PET-OMAD-S (machine-learned potential) predicts that MgBeSe2 (I-42d, #122) has a lowest optical phonon at the zone centre (negative if imaginary) of 86.95 cm⁻¹, a mean lattice thermal conductivity at 300 K of 14.29 W/(m K), a lattice thermal conductivity across the c axis at 300 K of 15.04 W/(m K), a lattice thermal conductivity along the c axis at 300 K of 12.78 W/(m K) and a mean lattice thermal conductivity at 300 K with a single isotope of each element of 15.50 W/(m K).
PBEsol gives ZnHg2Cd2Se5 (Cm, #8) ((001)-plane biaxial strain: +1.5%) a lowest optical phonon at the zone centre (negative if imaginary) of 24.39 cm⁻¹.
PBEsol predicts that SnGe5 (Imm2, #44) ((010)-plane biaxial strain: +3%) has a lowest optical phonon at the zone centre (negative if imaginary) of 61.18 cm⁻¹.
SevenNet-l3i5+D3(BJ) (machine-learned potential) predicts that GaRbSbH (P3m1, #156) has a lowest optical phonon at the zone centre (negative if imaginary) of 65.45 cm⁻¹.